When cobalt substituting for molybdenum (CoMo) in hexagonal molybdenum(IV) telluride is calculated with r²SCAN+rVV10 with HSE06 band edges (remark: a charge may not be stable; a further charge may be stable; this method missed its lab check), the lowest stable defect charge state is -2 e.
When the reaction Si-O + CH3OH → Si-OCH3 + H-O of one molecule with one Si-O bond in HfSiO4 in the amorphous state (at one 1.59 Å bond selected for low product energy, attacked Si coordinated by 4 O, leaving O by 1 Si and 1 Hf, Si–O–Hf angle 103°) is calculated with rev-vdW-DF2 on r²SCAN+rVV10 geometries (remark: barely checked against measurements; a learned potential made the glass; probably about 0.2 eV too low, to judge by coupled cluster on molecules; the search is unsure in glasses with a metal; leaves out any barrier to the bond's final parting), the reaction barrier measured from the free molecule and the empty glass is 0.88 eV.
When Zn migration by the interstitial mechanism in W [Pm-3n] is calculated with RPBE on r²SCAN geometries (remark: the same calculation in r2SCAN missed its lab check), the highest transition-state energy, with the substitutional dopant as the zero of energy is 5.83 eV.
We ran LAK on r²SCAN geometries on a Ga atom (bonded to 5 O; 3.52 Å from the defect) at interstitial H (charge +1; as a hydroxyl; nearest metals Ga at 2.3 Å, In at 2.6 Å, In at 2.6 Å, Ga at 2.7 Å and Ga at 2.7 Å) in amorphous indium gallium oxide with an atomic In:Ga ratio of 1:2 (remark: such values missed their lab check; a learned potential made the glass) and found that its nuclear quadrupole coupling constant C_Q of ⁷¹Ga is 14.2 MHz.
When an O atom (in C6H14O3V; bonded to V) of the adsorbed product of the step Si-H* + VO(OiPr)3 → Si-VO(OiPr)2* + iPrOH on H-covered Si(100)-p(2×1) with all dimers doubly occupied (one H per dimer Si) (surface concentration Γ = 0.85 nm⁻²) is calculated with r²SCAN+rVV10 (remark: the product may have lower forms), the bond length d(O-V) is 1.59 Å and the z coordinate relative to the highest non-hydrogen atom of the slab without adsorbate is 2.8 Å.
We ran transition-state theory with Eckart tunneling on PBE0-D3(BJ)//ωB97X-D3(BJ) on the gas-phase protolysis Pt(acac)2 + (CH3)3CNH2 → Pt((CH3)3CNH)(acac) + Hacac (Hacac: acetylacetone (enol), acac: acetylacetonate) (remark: the same calculation in ωB97M-V missed its lab check on rates) and found that its base-10 logarithm of the limiting high-pressure rate constant k∞ in cm³ molecule⁻¹ s⁻¹ at 100 °C is -27.3, its base-10 logarithm of the limiting high-pressure rate constant k∞ in cm³ molecule⁻¹ s⁻¹ at 200 °C is -24.4, its base-10 logarithm of the limiting high-pressure rate constant k∞ in cm³ molecule⁻¹ s⁻¹ at 300 °C is -22.8 and its base-10 logarithm of the limiting high-pressure rate constant k∞ in cm³ molecule⁻¹ s⁻¹ at 400 °C is -21.7.
When a hafnium–iron defect pair (HfGa–FeGa) in monoclinic gallia (charge +1, spin 5/2, on the Ga site with 6 O at a mean 2.00 Å and the Ga site with 6 O at a mean 2.00 Å, about C1 symmetry, nucleus: O with 2 Ga at 1.84 to 1.95 Å and 1 Fe at 1.92 Å, 1.92 Å from the atom with the most spin) is calculated with PBEsol on HSE06 geometries, the ¹⁷O hyperfine coupling (Axx + Ayy + Azz)/3 is -13.6 MHz, the anisotropic ¹⁷O hyperfine coupling constant b (A∥ = a + 2b) is -2.17 MHz, the eQV_zz/h at the ¹⁷O nucleus is 3.71 MHz and the net unpaired spin inside the atomic Voronoi polyhedron is 0.204 electrons.
When the gas-phase proton-transfer reaction Sn(CH3)4 + HBr → Sn(CH3)3Br + CH4 is calculated with transition-state theory with Eckart tunneling on PW6B95-D3(BJ)//ωB97X-D3(BJ) (remark: the same calculation in ωB97M-V missed its lab check on rates), the base-10 logarithm of the limiting high-pressure rate constant k∞ in cm³ molecule⁻¹ s⁻¹ at 100 °C is -22.9, the base-10 logarithm of the limiting high-pressure rate constant k∞ in cm³ molecule⁻¹ s⁻¹ at 200 °C is -20.8, the base-10 logarithm of the limiting high-pressure rate constant k∞ in cm³ molecule⁻¹ s⁻¹ at 300 °C is -19.4 and the base-10 logarithm of the limiting high-pressure rate constant k∞ in cm³ molecule⁻¹ s⁻¹ at 400 °C is -18.4.
When ZnO (space group P63mc) doped with 1.2×10²¹ cm⁻³ As (2.78% of the Zn sublattice) (periodic neutral dopants, r2SCAN lattice of the undoped material, dopant site symmetry m, SOC not included) is calculated with HSE06 on r²SCAN geometries (remark: this method missed its lab check; another form is close in energy, and other methods may prefer it), the EF − EV is 3.650 eV, the optical band gap widening is 1.281 eV, the optical effective mass of the conduction electrons is 0.476 m0 and the ωp (unscreened) is 1.85 eV.
When a calcium–boron defect pair (CaGa–BGa) in wurtzite gallium mononitride [P63mc, No. 186] (charge 0, spin 1/2, about Cs symmetry, nucleus: Ga with 4 N at 1.93 to 1.96 Å, 1.96 Å from the atom with the most spin) is calculated with DD-PBE0 on HSE06 geometries, the nuclear quadrupole coupling constant (NQCC) of gallium-69 is 12.1 MHz and the net unpaired spin inside the atomic Voronoi polyhedron is -0.003 electrons.
We ran r2SCAN on AlSb (F-43m) with Ge on 1.56% of the Sb sites (2.7×10²⁰ cm⁻³) (periodic array of neutral dopants, at the undoped r2SCAN+rVV10 lattice, no spin-orbit coupling) (remark: not checked against measurements) and found that its M_rms·V_cell for dopant scattering of holes (q = 0.44 Å⁻¹, states 0.16 eV from Ev) is 40 eV Å³.
We ran r2SCAN on an added sulfur atom in amorphous Ru50Ta50 (in one cell, at the most stable site, with nearby atoms Ru 2.33, Ru 2.39, Ta 2.44, Ta 2.46, Ta 2.48, Ru 2.50, Ta 2.76, Ru 2.82 Å away) (remark: a learned potential made the glass) and found that its Bader charge on S is -1.12 e, its S partial volume (approx.) is 12.1 Å³ and its largest displacement magnitude among host atoms (on Ta) is 1.03 Å.